Calculated properties

Si dangling bond (backed by three N) with the Si replaced by P, near the interface of Si₃N₄ on the polar faces of GaN, interface 2 between GaN (N face, (0001̄)) and amorphous Si₃N₄, 5.1 Å into the Si₃N₄; HISS (remark: one site in one model; the defect moves or rebonds away from this site; the same calculation in HSE06 missed its lab check); transition level above valence band of GaN (+2/0) 1.42 eV
V_Ga near the SiO₂/GaN interface on the polar faces of GaN, 3.9 Å into GaN from interface 2, N-polarity (0001̄) face of GaN touching SiO₂, 4 bonds to N; hybrid DFT (HSE06) (remark: one site in one model; not converged with the cell's size; an unsure charge correction; this method missed its lab check); transition level above valence band of GaN (-2/-3) 2.07 eV; transition level below conduction band of GaN (-2/-3) 1.14 eV; transition level above valence band of amorphous SiO2 (-2/-3) 3.14 eV; transition level below conduction band of amorphous SiO2 (-2/-3) 4.33 eV
near-interface N vacancy complexed with 2 H atoms at Al₂O₃/GaN(0001), 1.5 Å into the GaN from its (0001) gallium-face interface with Al₂O₃ (interface 1); TASK (remark: one site in one model; one charge is only metastable; the same calculation in HSE06 missed its lab check); transition level above valence band of GaN (-1/-2) 3.76 eV
interstitial H near the interface of HfO2 on GaN(0001), 1.1 Å into the amorphous HfO2 from interface 1, the Ga face, (0001), of GaN against HfO2, bonded to 1 O at charge +1, bonded to 1 Ga + 1 Hf at charge -1; TASK (remark: one site in one model; its depth differs with its charge; the same calculation in HSE06 missed its lab check); transition level above valence band of GaN (+1/-1) 2.95 eV
Ga vacancy near the interface of coherently strained Al₀.₅Ga₀.₅N on GaN(0001), 1.6 Å into GaN from interface 2, N-polarity (0001̄) face of GaN touching Al₀.₅Ga₀.₅N, 4 bonds to N; TASK (remark: one site in one model; a metastable level in HSE06; the defect moves or rebonds away from this site; not converged with the cell's size; the same calculation in HSE06 missed its lab check); transition level above valence band of GaN (+3/+2) 0.48 eV
an Al vacancy near the interface of pseudomorphic Al0.25Ga0.75N on GaN(0001), 3.5 Å into the Al0.25Ga0.75N from interface 2, the N face, (000-1), of GaN against Al0.25Ga0.75N, at a site bonded to 4 N; TASK (remark: one site in one model; the defect moves or rebonds away from this site; the same calculation in HSE06 missed its lab check); transition level above valence band of GaN (+3/0) 0.08 eV
interstitial H near the interface of Al2SiO5 on GaN(0001), 1.8 Å into the GaN from interface 1, the Ga face, (0001), of GaN against Al2SiO5, bonded to 1 N at charge +1, bonded to 1 Ga at charge -1; DFT (r2SCAN) (remark: one site in one model; one charge is only metastable; the H stays a proton, with its electrons on the stack's own atoms; the same calculation in HSE06 missed its lab check); transition level above valence band of GaN (+1/0) 2.62 eV